First-principles data

r2SCAN shifted to the HSE06 gap predicts that X2-Sc$_2$SiO$_5$ (space group #15) has a principal refractive index at 589 nm (57° from a) of 1.84, a refractive index along the b axis at 589 nm of 1.85 and a n (λ = 589 nm, E at 26° to c) of 1.88. Experiment gives Sc2SiO5 (C2/c) a refractive index of 1.835 (at 589 nm, least principal value).

r2SCAN shifted to the HSE06 gap predicts that Na$_3$LiFeH$_6$ (space group #166) has an ordinary-ray index of refraction at a wavelength of 589 nm of 1.74 and a refractive index at 589 nm for light polarized along c of 1.76.

r2SCAN+rVV10 shifted to the HSE06 gap predicts that C$_7$H$_6$N$_2$O$_2$S (space group #33) has a refractive index for 589 nm light polarised parallel to the a-axis of 1.94, a refractive index along the b axis at 589 nm of 1.93 and a refractive index at 589 nm for light polarized along c of 2.05.

r2SCAN shifted to the HSE06 gap gives RbVO$_3$ (space group #57) a refractive index for 589 nm light polarised parallel to the a-axis of 1.93, a refractive index along the b axis at 589 nm of 1.93 and a refractive index at 589 nm for light polarized along c of 1.79.

r2SCAN+U shifted to the HSE06 gap predicts that Cr2O(PO4) (space group C2/c) has a principal refractive index at 589 nm (25° from a) of 1.92, a n (λ = 589 nm, E at 55° to c) of 1.99 and a refractive index along the b axis at 589 nm of 2.17.

r2SCAN shifted to the HSE06 gap gives Th(SeO$_3$)$_2$ (space group #14) an index of refraction at 589 nm for light polarized perpendicular to the ab-plane of 1.87, a refractive index along the b axis at 589 nm of 1.95 and a refractive index for 589 nm light polarised parallel to the a-axis of 1.95.

r2SCAN shifted to the HSE06 gap gives Ag$_3$MoO$_3$F$_3$ (space group #146) an ordinary-ray index of refraction at a wavelength of 589 nm of 2.25 and a refractive index at 589 nm for light polarized along c of 1.96.

r2SCAN shifted to the HSE06 gap predicts that LiCuPdO$_4$ (space group #74) has a refractive index for 589 nm light polarised parallel to the a-axis of 2.70, a refractive index along the b axis at 589 nm of 2.72 and a refractive index at 589 nm for light polarized along c of 2.72.

r2SCAN+rVV10 shifted to the HSE06 gap predicts that LiGaThCl$_6$ (space group #163) has an ordinary-ray index of refraction at a wavelength of 589 nm of 1.87 and a refractive index at 589 nm for light polarized along c of 1.86.

r2SCAN+rVV10 shifted to the HSE06 gap gives Ba5BiSbO2 (space group P4/mmm) an ordinary-ray index of refraction at a wavelength of 589 nm of 2.97 and a refractive index at 589 nm for light polarized along c of 3.06.

r2SCAN+U shifted to the HSE06 gap predicts that AgNi$_2$RuO$_6$ (space group #146) has an ordinary-ray index of refraction at a wavelength of 589 nm of 2.99 and a refractive index at 589 nm for light polarized along c of 3.12.

r2SCAN+rVV10 shifted to the HSE06 gap predicts that CsAg$_5$Te$_3$ (space group #136) has an ordinary-ray index of refraction at a wavelength of 589 nm of 3.50 and a refractive index at 589 nm for light polarized along c of 3.29.

r2SCAN+U+rVV10 shifted to the HSE06 gap predicts that ordered Rb$_{0.5}$Li$_{0.5}$CoBr$_4$ (space group #2) has a RI at 589 nm (vibration direction 41° from b) of 2.42, a n (λ = 589 nm, E at 52° to c) of 2.74 and a principal refractive index at 589 nm (57° from a) of 2.93.

r2SCAN+rVV10 shifted to the HSE06 gap predicts that C$_{11}$H$_{11}$NO$_5$Zn (space group #4) has a refractive index along the b axis at 589 nm of 1.64, a principal refractive index at 589 nm (31° from a) of 1.66 and a n (λ = 589 nm, E at 17° to c) of 1.84.

r2SCAN+rVV10 shifted to the HSE06 gap gives ScCl$_3$·6H$_2$O (space group #14) a n (λ = 589 nm, E at 36° to c) of 1.56, a refractive index along the b axis at 589 nm of 1.58 and a principal refractive index at 589 nm (44° from a) of 1.66.

r2SCAN shifted to the HSE06 gap predicts that Na$_2$Ti$_4$O$_9$ (space group #12) has a refractive index along the b axis at 589 nm of 2.05, a principal refractive index at 589 nm (38° from a) of 2.06 and a n (λ = 589 nm, E at 21° to c) of 2.14.

r2SCAN shifted to the HSE06 gap predicts that collinsite (Ca$_2$Mg(PO$_4$)$_2$·2H$_2$O) has a principal refractive index at 589 nm (15° from a) of 1.63, a refractive index approximately perpendicular to (001) at a wavelength of 589 nm of 1.64 and a RI at 589 nm (vibration direction 31° from b) of 1.66.

r2SCAN+U shifted to the HSE06 gap gives Fe$_{10}$O$_9$F$_{11}$ (space group #1) a principal refractive index at 589 nm (32° from a) of 1.99, a refractive index approximately perpendicular to (001) at a wavelength of 589 nm of 2.16 and a RI at 589 nm (vibration direction 34° from b) of 2.18.

r2SCAN+rVV10 shifted to the HSE06 gap gives C$_{12}$H$_{14}$N$_2$O$_6$P$_2$Zn (space group #2) a n (λ = 589 nm, E at 38° to c) of 1.58, a RI at 589 nm (vibration direction 9° from b) of 1.83 and a principal refractive index at 589 nm (41° from a) of 1.98.

r2SCAN shifted to the HSE06 gap gives Rb$_2$K$_3$InPb$_8$ (space group #166) an ordinary-ray index of refraction at a wavelength of 589 nm of 1.91 and a refractive index at 589 nm for light polarized along c of 3.30.

r2SCAN+rVV10 shifted to the HSE06 gap gives C17H8F3N5 (space group P-1) a n (λ = 589 nm, E at 33° to c) of 0.35, a principal refractive index at 589 nm (19° from a) of 1.35 and a RI at 589 nm (vibration direction 41° from b) of 2.08.

r2SCAN+U shifted to the HSE06 gap gives Ba$_2$CaCr$_2$F$_{14}$ (space group #13) a principal refractive index at 589 nm (29° from a) of 1.56, a n (λ = 589 nm, E at 45° to c) of 1.61 and a refractive index along the b axis at 589 nm of 1.62.

r2SCAN shifted to the HSE06 gap predicts that Na$_2$CaTiO$_4$ (space group #121) has an ordinary-ray index of refraction at a wavelength of 589 nm of 1.76 and a refractive index at 589 nm for light polarized along c of 1.71.

r2SCAN shifted to the HSE06 gap predicts that AgNbO$_3$ (space group #63) has a refractive index for 589 nm light polarised parallel to the a-axis of 2.69, a refractive index along the b axis at 589 nm of 2.71 and a refractive index at 589 nm for light polarized along c of 2.67.

r2SCAN+rVV10 shifted to the HSE06 gap predicts that C4H3Cl4O4Rb (space group P-1) has a RI at 589 nm (vibration direction 22° from b) of 1.61, a n (λ = 589 nm, E at 15° to c) of 1.64 and a principal refractive index at 589 nm (20° from a) of 1.74.

r2SCAN+U shifted to the HSE06 gap gives perovskite-type CdVO$_3$ a refractive index for 589 nm light polarised parallel to the a-axis of 3.10, a refractive index along the b axis at 589 nm of 2.59 and a refractive index at 589 nm for light polarized along c of 3.03.

r2SCAN shifted to the HSE06 gap predicts that TlTa(PO$_4$)$_2$ (space group #12) has a refractive index along the b axis at 589 nm of 1.80, a principal refractive index at 589 nm (36° from a) of 1.81 and a n (λ = 589 nm, E at 39° to c) of 1.83.

r2SCAN shifted to the HSE06 gap gives Ca$_2$PtSnO$_6$ (space group #14) a principal refractive index at 589 nm (47° from a) of 2.32, a n (λ = 589 nm, E at 12° to c) of 2.32 and a refractive index along the b axis at 589 nm of 2.34.

r2SCAN+rVV10 shifted to the HSE06 gap predicts that Ta$_2$VS$_6$ (space group #8) has an index of refraction at 589 nm for light polarized perpendicular to the ab-plane of 2.68, a RI at 589 nm (vibration direction 31° from b) of 3.08 and a principal refractive index at 589 nm (31° from a) of 3.31.

r2SCAN shifted to the HSE06 gap predicts that LaIn(AsO$_4$)$_2$ (space group #82) has an ordinary-ray index of refraction at a wavelength of 589 nm of 1.98 and a refractive index at 589 nm for light polarized along c of 1.96.

r2SCAN shifted to the HSE06 gap gives Cs2PuO4 (space group I4/mmm) an ordinary-ray index of refraction at a wavelength of 589 nm of 2.03 and a refractive index at 589 nm for light polarized along c of 1.99.

r2SCAN+U shifted to the HSE06 gap predicts that NaFe2Mo3O12 (space group P-1) has a RI at 589 nm (vibration direction 25° from b) of 2.08, a n (λ = 589 nm, E at 39° to c) of 2.13 and a principal refractive index at 589 nm (3° from a) of 2.16.